DFT results

Formula	Symmetry	System	Method	CQ(⁶⁹Ga) [MHz]	EFG asymmetry (Vxx − Vyy)/Vzz	Voronoi spin population of the atom [electrons]	Atomic s spin population ρs (PAW sphere) [electrons]	Spin-up minus spin-down p occupation in the atom's PAW sphere [electrons]	Atomic d spin population ρd (PAW sphere) [electrons]
wurtzite GaN	P63mc	Tc on Ga's site, charge +2, spin 1, about C3v symmetry, nucleus: Ga with 4 N at 1.93 to 2.03 Å, 3.26 Å from the atom with the most spin, mean of 3 alike	HSE06	27.1	0.03	0.011	0.002	0.008	0.002